Crystal & Space group & Case & Theory & Computed energy band gap [eV] \\
\hline
YLuS3 & Cmcm & (110) surface, 14.3 Å film & mBEEF & 1.34 \\
monoclinic Ba$_{2}$CN$_{2}$Br$_{2}$ & C2/m & (010)-oriented surface, film thickness 6.9 Å & HSEsol & 3.89 \\